{"formula": "ScLa₃N₂O₃", "sg": "Cm", "xc": "HSE06", "remark": "doubtful: the cell and its end members may not have kept one structure", "energy relative to the composition-weighted average of La₄N₂O₃ and Sc₄N₂O₃ in their C2/m forms [meV/atom]": 68.53}